[r2SCAN+rVV10] Tl2PuSbSe4 (space group P2/m): electron mass (along b) = 0.19 m_e, electron mass (at 4° from [101]) = 0.20 m_e, electron mass (at 9° from [10−1]) = 1.6 m_e